Simulation summary

Formula & Space group & Case & Functional & ε(0/-) − E_v [eV] & E_c − ε(0/-) [eV] \\
\hline
tetragonal AgGaSiSe4 & I-4, no. 82 & N-for-Se substitution & DD-RSH-CAM & 0.54 & 2.56 \\